Computed values

We ran DFT-r2SCAN on germanium dioxide [P2_1, No. 4] (remark: doubtful) and found that its hole conductivity effective mass (directional harmonic mean) is 4.195 m_0.

We ran DFT-PBEsol on Ba2Hg2AsSbF2 [P4mm, No. 99] and found that its density is 7.986 g/cm3, its mean nearest-neighbour (NN) spacing is 2.741 Å, its a-axis length is 4.532 Å and its mean bond length between the Hg site and its 8 nearest neighbours is 3.034 Å.

When Ti2CoPd2Si4 [P-3m1, No. 164] (uniaxial strain ε = -0.8% along [11-20]) is calculated with DFT-r2SCAN, the calculated band gap is 0.00 eV.

When RbBe4As3 [P4/mmm, No. 123] is calculated with DFT (LDA), the volume is 17.0 Å3/atom.

When ordered AlSb0.25As0.75 [Amm2, No. 38] is calculated with MACE-MPA-0 (machine-learned potential), the lowest optical-branch frequency at the BZ center (negative for an imaginary mode) is 61.17 cm⁻¹.

We ran DFT-r2SCAN on Mn3Ge [Pm-3m] (+1.5% uniaxial strain along [001]) (remark: doubtful) and found that its volume is 13.6 Å3/atom.

We ran DFT-PBEsol on Fe2Co2Pd3 [R3m, No. 160] (biaxially strained by +2.4% in the (0001) plane) and found that its magnetic moment is 1.45 μB/atom.

When Ag6CdGa [P4/mmm, No. 123] is calculated with OFR2, the density of states N(E) averaged over approximately EF ± 0.2 eV is 0.304 states/eV per atom.

We ran optPBE-vdW on In6TeSe2S3 [P3m1] (-3% uniaxial strain along [11-20]) and found that its E_strain is 4.732 meV/atom and its uniaxial stress (tension positive) is -1.636 GPa.

When stishovite (silica) is calculated with RPA@r²SCAN, the heat of formation is -2.94 eV atom⁻¹. In the lab, SiO2 (P42/mnm) shows a formation enthalpy of -874.4 kJ/mol, or -3.0207 eV/atom (stishovite, 298 K).

We ran PET-MAD-S 1.6 (machine-learned potential) on In3PBi2 [P4/mmm, No. 123] and found that its heat of formation is 0.15 eV atom⁻¹.

We ran DFT-HSE06 on Ca2AuO2I [R-3m, No. 166] (biaxially strained by +0.75% in the (10-10) plane) and found that its calculated minimum direct band gap is 3.715 eV and its median of the optical transition energies is 7.814 eV.

When Sr2TiPtO6 [I4/m, No. 87] is calculated with WC (remark: doubtful), the electron effective mass is 0.39 m_0.

We ran DFT-r2SCAN on Ca3YNP2 [Immm] (-1.5% uniaxial strain along [001]) and found that its a-axis length is 4.574 Å, its b-axis length is 4.610 Å, its lattice constant c is 14.64 Å, its density is 3.066 g/cm3, its mean nearest-neighbour (NN) spacing is 2.514 Å and its shortest N–neighbor distance in the first coordination shell is 2.287 Å.

We ran DFT-r2SCAN on PbSnSeTe [P4mm, No. 99] (uniaxial strain ε = +3% along [001]) and found that its calculated minimum direct band gap is 0.240 eV.

When barium hexafluorostannate [Fm-3m, No. 225] (+1.6% biaxial strain in (111), no Poisson relaxation) is calculated with DFT-r2SCAN, the E_strain is 2.138 meV/atom and the mean biaxial stress (tension positive) is 1.349 GPa.

When MnPdPtO6 [P-31c, No. 163] (FM spin arrangement) is calculated with SCAN+rVV10, the magnetic moment is 0.33 μB/atom.

When CN [P-6m2, No. 187] is calculated with DFT-HSE06, the calculated band gap is 0.00 eV.

We ran DFT-PBEsol on ZnGeSe3 [R-3] (remark: doubtful: it relaxed to a cell whose proportions differ from the given one's by over 8%) and found that its density of states N(E) averaged over approximately EF ± 0.2 eV is 0.144 states/eV per atom.

When In4NPBi2 [P3m1, No. 156] is calculated with DFT-HSE06, the density of states N(E) averaged over approximately EF ± 0.2 eV is 0.317 states/eV per atom.

When Pd5PbSb [P4/mmm, No. 123] is calculated with DFT (LDA) (remark: doubtful), the index of refraction n for 589 nm light is 2.484.

We ran DFT-r2SCAN on γ-trititanium pentoxide (uniaxial strain ε = -1.2% along [100]) and found that its density of states N(E) averaged over approximately EF ± 0.4 eV is 0.665 states/eV per atom, its E_strain is 0.834 meV/atom and its uniaxial stress (tension positive) is -1.995 GPa.

We ran DFT (LDA) on dimolybdenum nitride [P-31m, No. 162] and found that its density of states N(E) averaged over approximately EF ± 0.2 eV is 0.651 states/eV per atom.

We ran DFT (LDA) on krypton [Fm-3m, No. 225] (8 GPa) and found that its volume is 26.5 Å3/atom.

When W2TiMoS8 [P3m1, No. 156] is calculated with rev-vdW-DF2, the volume is 18.2 Å3/atom.

We ran DFT-PBEsol on Pd5SnP [P4/mmm, No. 123] and found that its volume is 15.3 Å3/atom.

We ran SevenNet-0 (machine-learned potential) on LiYbRhSb [F-43m, No. 216] and found that its heat of formation is -0.77 eV atom⁻¹.

We ran r²SCAN+D4 on Sb2Se2Te [R-3m, No. 166] (uniaxial strain ε = +1% along [0001]) and found that its calculated band gap is 0.59 eV.

We ran r²SCAN+rVV10 on ZrPd2Sb [P6_3/mmc, No. 194] (at the lattice parameters of ZrNi2Sb) and found that its density of states N(E) averaged over approximately EF ± 0.2 eV is 0.492 states/eV per atom.

When NbMoCr2C2 [Pm, No. 6] is calculated with DFT-PBEsol (remark: without LO-TO splitting), the top zone-centre optical mode is 745 cm⁻¹.

We ran WC on TaCo4Au [F-43m, No. 216] (FM spin arrangement) (remark: doubtful: it includes the strain energy of another functional's geometry) and found that its heat of formation is -0.12 eV atom⁻¹.

We ran DFT-PBEsol on LaAlTiO5 [C2/c, No. 15] and found that its E_onset (α = 10 μm⁻¹) is 4.361 eV, its R at 589 nm is 14.56 %, its index of refraction n for 589 nm light is 2.234, its imaginary part of the refractive index at 589 nm is 0.000, its index of refraction n for 193 nm light is 2.326 and its imaginary part of the refractive index at 193 nm is 1.134.